Calculated properties

| Formula | Symmetry | System | Theory | Remark | Result |
|---|---|---|---|---|---|
| hydroxylated monoclinic HfO2(001) surface bearing 7.6 bridging OH/nm² | - | etch step *Hf + *OH + HBr(g) → *Hf-Br + H2O(g) (HBr turning OH into H2O), A = 1.06 nm² per surface cell | rev-vdW-DF2//r2SCAN+rVV10 | not checked against measurements | ΔE_ads before reaction (negative if bound) -0.33 eV; reaction energy at infinite separation of both reactants and products 0.15 eV |
| NH2 adsorbed on Ir(111), with a quarter layer of O in fcc hollows (2×2) | - | coverage 0.98 per nm², intact | r2SCAN+rVV10 | not checked against measurements | adsorption energy E_ads (negative = exothermic) -2.77 eV |
| reaction C2H4* + O* → CH2CH* + OH* on the Co(0001) surface | - | - | harmonic transition-state theory on r2SCAN+rVV10//rev-vdW-DF2 | the same calculation in rev-vdW-DF2 missed its lab check on barriers | log10 of the site-normalized forward rate constant in s⁻¹ at unit coverages, 200 °C 2.9; log10 of the site-normalized forward rate constant in s⁻¹ at unit coverages, 300 °C 4.6; log10 of the site-normalized forward rate constant in s⁻¹ at unit coverages, 400 °C 5.8; log10 of the site-normalized backward rate constant in s⁻¹ at unit coverages, 300 °C 6.6 |
| WOF3* on W(110) | - | - | RPBE//rev-vdW-DF2 | the same calculation in rev-vdW-DF2 missed its lab check on binding energies | free energy of adsorption with harmonic vibrational contributions at 200 °C and 10 Pa -1.76 eV; free energy of adsorption with harmonic vibrational contributions at 300 °C and 10 Pa -1.46 eV; free energy of adsorption with harmonic vibrational contributions at 400 °C and 10 Pa -1.15 eV |
| Pt5/Ti(0001) | - | lowest-energy geometry found, no chemical reaction with the support | GGA-PBEsol | the same calculation in r2SCAN+rVV10 missed its lab check; includes a change of the slab's own moment; a larger cell may hold a lower, longer shape; the program warned about an electronic state; the slab's magnetism may be an artefact | adatom detachment energy (one atom, final state an isolated adatom) -0.03 eV |
| rhombohedral Nb3I8 (triniobium octaiodide) | R-3m | - | optB88-vdW//rev-vdW-DF2 | not checked against measurements; open d shells are described poorly without a U | ΔE_f (from solid Nb and I₂ gas) -0.89 eV/atom |
| gaseous ReBr5⁺ | - | doublet, cation of: rhenium pentabromide | ωB97X-D3(BJ) | - | distance from the Re centre to the nearest ligand Br atom 2.265 Å; maximum Re–Br distance (central atom to ligand) 2.359 Å; minimum bond angle θ(Br–Re–Br) 85 degrees; largest ∠Br–Re–Br 146 degrees |
| adsorbed CHC on the (10-15) surface of ruthenium | - | lateral cell area: 1.35 nm² | r2SCAN+rVV10//rev-vdW-DF2 | - | average formation energy per adsorbate at a coverage of 8.9 nm⁻², relative to gas-phase CH4 and H2 2.39 eV |
| GaN(0001) with 0.75 ML NH2 and 0.25 ML NH3 on the top-layer Ga atoms | - | band of the Ga-N stretch of NH2 bonded to Ga (mixed with the torsion of NH2 bonded to Ga; motion of the slab's own bonds; 10 modes per cell), A_cell = 1.0 nm² | GGA-PBEsol | the slab has an unscreened polarization field | mean length of the bonds involved in the stretch 1.923 Å |
| AlCl3 adsorbed on hydroxylated α-quartz SiO2(0001) with 9.7 geminal OH groups per nm² | - | non-dissociative adsorption, θ = 0.70 nm⁻² | r2SCAN+rVV10 | this method missed its lab check; counts from the monomer, though the vapour can be largely dimers | adsorption energy E_ads (negative = exothermic) -1.67 eV |
| a-InGaZnO4 model prepared by cooling at 3 K/ps | - | O atom (bonded to 1 In, 1 Ga and 1 Zn; 3.04 Å from the defect) at an O vacancy holding one H (charge +1; as H on metal; the missing O was bonded to 1 In, 1 Ga and 2 Zn; nearest metals Ga at 1.9 Å, Zn at 2.1 Å, Zn at 2.5 Å, In at 2.6 Å and Ga at 3.5 Å) | r²SCAN | not checked against measurements; a learned potential made the glass; without the cell's charged background, about 0.2 eV higher per unit of positive charge; with the core hole its sign may differ | initial-state O 1s core-level binding energy shift relative to the O average in the defect-free film 0.47 eV; ΔE_B(O 1s, initial state) with respect to the same site in the defect-free cell 0.16 eV |
| a 2-atom Rh cluster on TiN(111), with a full layer of O in the places of the next N, and H on one O in three | - | unreacted with the surface | GGA-PBEsol | the same calculation in r2SCAN+rVV10 missed its lab check; rests on an intact structure that is metastable against reacting with the surface; an idealized termination | energy of the heaped or upright form less the flat-lying form 0.47 eV |
| a Si dangling bond (backed by three C) with added H near the interface of SiO2 on the polar faces of 4H-SiC | - | 0.8 Å into the 4H-SiC from interface 1, the Si face, (0001), of 4H-SiC against SiO2 | HISS | one site in one model; a lower structure may be missing; the same calculation in HSE06 missed its lab check | reaction energy ΔE for passivation with H2 molecules as the atom reservoir (ΔE < 0 if exothermic, E_F at midgap in 4H-SiC) -1.29 eV |
| 4H-silicon carbide | - | Vac_{Si}-N_{C} associate, lowest-energy configuration for each charge state | HSE | not checked against measurements | formation energy change ΔE_form at the VBM for defect charge -2 and a -1.5% hydrostatic change in cell volume 18 meV; formation energy change ΔE_form at the VBM for defect charge -2 and a +1.5% hydrostatic change in cell volume -33 meV; change in defect formation energy at -2% biaxial strain in the (001) plane for charge state -2, with the Fermi level at the VBM -172 meV; change in defect formation energy at +2% biaxial strain in the (001) plane for charge state -2, with the Fermi level at the VBM -351 meV; change in defect formation energy at -1% strain under uniaxial stress along [100] for charge state -2, most favorable orientation, Fermi level at the VBM -180 meV; change in defect formation energy at +1% strain under uniaxial stress along [100] for charge state -2, most favorable orientation, Fermi level at the VBM -128 meV |
| trigonal Ni2Al3 | P-3m1 | carbon trapped by the aluminum vacancy, the lowest of the inequivalent Al sites, C next to 4 Ni and 1 Al, including the vacancy's formation, C taken from diamond, removed Al referred to the pure element | RPBE on rescaled r2SCAN geometries | not checked against measurements | E_sol (no ZPE) 4.23 eV |
| amorphous Al2SiO5 | - | reaction Al-O + HF → Al-F + H-O of one molecule with one Al-O bond, at one 1.7 Å bond picked for a low transition state and for a low product, with the attacked Al bonded to 4 O, and the leaving O to 2 Al at an angle of 126° to the bond | PBE0-D3(BJ) on r2SCAN+rVV10 geometries | the same calculation in r2SCAN+rVV10 missed its lab check on reaction energies; a learned potential made the glass; other bonds change too; the search is unsure in glasses with a metal; the molecule falls apart with no barrier; the attacked bond doesn't fully break | product-state energy with the free molecule plus empty glass as the zero of energy (negative = more stable) -1.96 eV |
| Ta((CH3)3CNH)(NH2) adsorbed on N-terminated ε-TaN(10-11) | - | - | rev-vdW-DF2 | - | shortest Ta-N distance (adsorbate Ta, surface N) 2.24 Å; d_min(Ta_ads-Ta_surf) 2.76 Å; shortest N-Ta distance (adsorbate N, surface Ta) 2.19 Å; internal Ta-C bond length of the adsorbate 2.65 Å; internal Ta-H bond length of the adsorbate 2.26 Å; max. C-C bond length (adsorbate) 1.54 Å |
| a free-standing (01-12) film of 8 cation layers cut from α (corundum, R-3c) Al2O3 | - | indexed on a 4.8 × 4.8 × 13.0 Å cell, in-plane lattice relaxed, with areas as cut, bare | r2SCAN+rVV10 | not checked against measurements | mean nearest-neighbor cation–anion distance in cation layer 1 from the surface (two-face average) 1.850 Å; mean nearest-neighbor cation–anion distance in cation layer 2 from the surface (two-face average) 1.909 Å; mean nearest-neighbor cation–anion distance in cation layer 3 from the surface (two-face average) 1.890 Å; mean nearest-neighbor cation–anion distance in cation layer 4 from the surface (two-face average) 1.898 Å |
| S-site P in free-standing GaS single layer | - | - | HSE | such sites, shapes and spins missed their lab check | net spin magnetic moment (q = -1) 0.0 μ_B; distance from P to the nearest Ga atom, charge state q = -1 2.32 Å; P Bader charge, charge state -1 -0.82 e |
| β-Si3N4(0001) with 6.0 F and 6.0 NH per nm² | - | recoil ejection of H from the surface, momentum imparted along the outward normal to H lying 0.45 Å below the uppermost atom and held to the surface by 1 H-N bond, 1.50 nm² surface cell at 0 K | r2SCAN molecular dynamics | not checked against measurements; from the kinematics of one elastic head-on hit from behind, so not a sputtering threshold | minimum He ion energy needed to transfer the threshold recoil energy 8.27 eV; minimum Ne ion energy needed to transfer the threshold recoil energy 29.3 eV; minimum Ar ion energy needed to transfer the threshold recoil energy 55.3 eV; minimum Kr ion energy needed to transfer the threshold recoil energy 113 eV; minimum Xe ion energy needed to transfer the threshold recoil energy 176 eV; incident e⁻ energy at the onset of ejection by direct momentum transfer 2.44 keV |
| free pair of neutral sulfur and arsenic atoms | - | best candidate found for the electronic ground state | scalar-relativistic r2SCAN | - | E_HOMO at R = 1.1 Å -2.58 eV; E_HOMO at R = 1.2 Å -2.72 eV; E_HOMO at R = 1.3 Å -2.92 eV; E_HOMO at R = 1.4 Å -3.16 eV; E_HOMO at R = 1.5 Å -3.43 eV; E_HOMO at R = 1.6 Å -3.71 eV |
| free pair of neutral chlorine and gallium atoms | - | lowest electronic state found, unrestricted calculation | scalar-relativistic r2SCAN | - | S² expectation value at an internuclear distance of 1.8 Å 0.00; S² expectation value at an internuclear distance of 2 Å 0.00 |
| amorphous InGaZnO_x (In/Ga/Zn molar ratio 4/2/3) | - | In atom (neighbours O at 2.15, 2.16, 2.17, 2.30 and 2.31 Å; H at 1.85 Å; nearest metal Ga at 3.12 Å; 1.85 Å from the defect) at an O vacancy holding two H (charge 0; as two H on metals; the missing O was bonded to 4 In; nearest metals In at 2.1 Å, In at 2.2 Å, In at 2.6 Å, In at 2.6 Å and In at 3.3 Å) | r2SCAN ΔSCF | not checked against measurements; a learned potential made the glass | In 3d chemical shift in binding energy, referenced to the average of all In sites in the defect-free film 0.06 eV |
| Pt adatom on free-standing O-doped 1H-MoTe2 monolayer (one upper-face Te replaced by O) | - | - | RPBE on r2SCAN+rVV10 geometries | the same calculation in r2SCAN+rVV10 missed its lab check | adsorption energy at the most stable site, relative to the isolated atom (positive = bound) 2.55 eV; E_TS (through-sheet penetration, free atom = 0) -1.92 eV; energy of the lowest-energy site referenced to the adatom on the pristine sheet 0.08 eV; energy of the penetration transition state referenced to the adatom on the pristine sheet 0.72 eV |
| D513 Cu2Al3(11-20) with one adsorbed F atom per cell | - | surface area per cell: 142 Å² | r²SCAN | - | mean Al–F bond distance across the interface between added atoms and substrate 1.87 Å |
| gas-phase reaction TaEt5 + H2S → TaEt4(SH) + C2H6 | - | - | ωB97M(2)//PBE0-D3(BJ) | not checked against measurements | ΔH_298K for the reaction -136.0 kJ mol⁻¹ |
| bare MgO(100) | - | Hf atom (bonded to 4 Cl, and to O of the surface) of intact adsorbed HfCl4, coverage 0.71 per nm² | r2SCAN on r2SCAN+rVV10 geometries | a bond of the surface opens | ground-state Bader charge of Hf 2.39 e |
| gaseous GeF4(NHMe2) | - | name: (dimethylamine)tetrafluorogermanium | B2GP-PLYP-D3(BJ)//ωB97X-D3(BJ) | not checked against measurements | IP_vert 11.96 eV; AIE (cation is a loosely bound fragment complex) 8.89 eV; electron affinity (adiabatic, anion in loosely held pieces) 0.71 eV; VDE of the anion (dissociated into weakly bound fragments) 3.99 eV |
| A15 Ta3Sb | - | cell and coordinates from the r²SCAN meta-GGA | LAK | - | ρλ at constant λ 30.6 ×10⁻¹⁶ Ω m² |
| isolated Ti atom on substrate-free 1T-PtSe2 single layer with a cross-layer Se vacancy pair on nearest-neighbour top and bottom sites | - | - | HSE06+rVV10 on r2SCAN+rVV10 geometries | the same calculation in r2SCAN+rVV10 missed its lab check; may not be converged | E_TS (through-sheet penetration, free atom = 0) -5.68 eV |
| α-aluminum fluoride | R-3c | Cu_{i} | DD-RSH-CAM | a lower state may be missing; this method missed its lab check on levels | spectral width of the emission at T = 300 K (e⁻ capture, initial q = +2) 0.93 eV |
| CuH* on Cu(111) | - | - | r2SCAN+rVV10//rev-vdW-DF2 | the same calculation in rev-vdW-DF2 missed its lab check | energy of formation from Cu(s) and H2(g) 0.82 eV |